Rb2KNbO4 (I-42m) by PBEsol (remark: without LO-TO splitting) -> ω_max(Γ) 783 1/cm
V6C3N (R3), on the lattice of Ta6C3N by PBEsol -> DOS near EF (about ±0.2 eV) 0.883 states/eV per atom
Ba2Ga3Ge (Imm2) by LDA (remark: doubtful: it includes the strain energy of another functional's geometry) -> enthalpy of formation -0.62 eV atom⁻¹
AuAlGeSe4 (I-4) by MACE-MPA-0 (machine-learned potential) -> lowest zone-centre optic mode frequency (negative when imaginary) 22.62 1/cm